First-principles data

formula  space group  theory  remark  ω$_{max}$(Γ) [cm^-1]
BaCaB$_{2}$O$_{5}$  No. 14  DFT (r2SCAN)  has imaginary modes; without LO-TO splitting  1471
Bi$_{2}$MnRuO$_{8}$  No. 65  r2SCAN+U  without LO-TO splitting  626
Ba$_{3}$Sc$_{4}$O$_{9}$  No. 148  DFT (r2SCAN)  without LO-TO splitting  725
LiScSi$_{2}$O$_{6}$  No. 15  DFT (r2SCAN)  has imaginary modes; without LO-TO splitting  1084
K3Mo2Cl9  P63/m  r2SCAN+U+rVV10  without LO-TO splitting  349
GaMoSbO$_{6}$  No. 102  DFT (r2SCAN)  without LO-TO splitting  757
NH4K5Zn4Sn5S17  I-4m2  r2SCAN+rVV10  has imaginary modes; without LO-TO splitting  3434
Sr$_{3}$MoO$_{6}$  No. 14  DFT (r2SCAN)  without LO-TO splitting  767
Cs2ThBr5Cl  I4mm  r2SCAN+rVV10  without LO-TO splitting  275
Y2MgF8  C2/m  DFT (r2SCAN)  without LO-TO splitting  606
Rh2As  Fm-3m  DFT (r2SCAN)  without LO-TO splitting  243
alpha-BeI$_{2}$  -  r2SCAN+rVV10  without LO-TO splitting  496
TlH$_{2}$PO$_{3}$  No. 33  DFT (r2SCAN)  without LO-TO splitting  2820
NiPd$_{3}$S$_{4}$  No. 84  DFT (r2SCAN)  without LO-TO splitting  404
Ag$_{2}$IrF$_{8}$  No. 12  r2SCAN+rVV10  has imaginary modes; without LO-TO splitting  616
ScAl$_{3}$N$_{4}$  No. 8  DFT (r2SCAN)  without LO-TO splitting  751
MgPtO3  R3c  DFT (r2SCAN)  without LO-TO splitting  644
Na2BaTi2Si4O14  Ima2  DFT (r2SCAN)  has imaginary modes; without LO-TO splitting  1190
C$_{4}$H$_{6}$BCrF$_{5}$N$_{2}$  No. 15  r2SCAN+rVV10  without LO-TO splitting  3143
GaNbO4  P2/c  DFT (r2SCAN)  without LO-TO splitting  826
LaAuSb  No. 194  r2SCAN+rVV10  without LO-TO splitting  138
Y$_{3}$SbO$_{7}$  No. 2  DFT (r2SCAN)  without LO-TO splitting  783
Bi$_{2}$InS$_{4}$Cl  No. 12  r2SCAN+rVV10  without LO-TO splitting  300
Nd2O2(CN2)  P-3m1  DFT (r2SCAN)  without LO-TO splitting  2107
NaCuF$_{3}$  No. 14  DFT (r2SCAN)  without LO-TO splitting  517
RhPTe  No. 198  DFT (r2SCAN)  without LO-TO splitting  368
HfRh$_{3}$B  No. 221  DFT (r2SCAN)  without LO-TO splitting  563
alpha-NaVO$_{3}$  No. 15  DFT (r2SCAN)  without LO-TO splitting  993
BaSbO(BO3)  Pnma  DFT (r2SCAN)  without LO-TO splitting  1298
Ba$_{7}$CaIr$_{2}$O$_{12}$  No. 155  DFT (r2SCAN)  without LO-TO splitting  562
GaCrSe3  Cmc21  r2SCAN+rVV10  without LO-TO splitting  290
BaAl$_{2}$S$_{4}$  No. 125  r2SCAN+rVV10  without LO-TO splitting  523